Calculated properties

formula  space group  theory  result
Br₄CsIn  I-4, tetragonal  HSE06 with spin-orbit coupling  HSE06 band gap including spin-orbit coupling 4.13 eV; ΔSO (HSE06+SOC) 0.549 eV; HSE06 spin splitting at the valence band maximum 2 meV; HSE06 valence-band-edge Rashba constant 0.06 eV Å; fraction of the valence-band-edge spin texture along a single axis (HSE06) 50 %; HSE06 overall share of valence-band-edge spins along a single axis 50 %
MgPtTe2Br2  P3m1  HSE06 with spin-orbit coupling  HSE06 band gap including spin-orbit coupling 0.53 eV; HSE06 spin splitting at the valence band maximum 0.000 meV; HSE06 valence-band-edge Rashba constant 0.00 eV Å; CBM spin splitting (HSE06) 3 meV; valley splitting Δv of the valence band edge at the HSE06 level 0.000 meV; difference between the minimum direct gap and the fundamental gap (HSE06+SOC) 0.87 eV
CaPbSr  Pnma, orthorhombic  HSE06 with spin-orbit coupling  HSE06 band gap including spin-orbit coupling 0.44 eV; HSE06 spin splitting at the valence band maximum 0.000 meV; HSE06 valence-band-edge Rashba constant 0.00 eV Å; CBM spin splitting (HSE06) 0.000 meV; Rashba parameter at the conduction band minimum (HSE06) 0.00 eV Å; valley splitting Δv of the valence band edge at the HSE06 level 0.000 meV
BaBiHgK  F-43m, cubic  HSE06 with spin-orbit coupling  HSE06 band gap including spin-orbit coupling 0.77 eV; HSE06 spin splitting at the valence band maximum 81 meV; HSE06 valence-band-edge Rashba constant 1.58 eV Å; fraction of the valence-band-edge spin texture along a single axis (HSE06) 50 %; HSE06 overall share of valence-band-edge spins along a single axis 33 %; CBM spin splitting (HSE06) 12 meV